Simulation summary

crystal & case & method & remark & Hf 4f7/2 chemical shift ΔEB relative to Hf with 4 N nearest neighbours in Hf(NMe2)4 vapour [eV] & ΔBE_initial(Hf 4f7/2) vs. Hf bonded to 4 N in gaseous Hf(NMe2)4 [eV] & final-state term of the Hf 4f7/2 CLS (total minus initial-state part) relative to Hf bonded to 4 N in gaseous TDMAH [eV] \\
\hline
bare m-HfO2(001) surface & Hf atom (bonded to 4 N, and to 2 O of the surface) of intact adsorbed Hf(NMe2)4, 0.95 nm⁻² coverage & r2SCAN ΔSCF on r2SCAN+rVV10 geometries & not checked against measurements; the surface is metastable, as it has a lower form; partly dissociated, with a bond stretched by over 18%; includes a rearrangement of the slab; less sure for a transition metal in a compound & 0.85 & 1.81 & -0.96 \\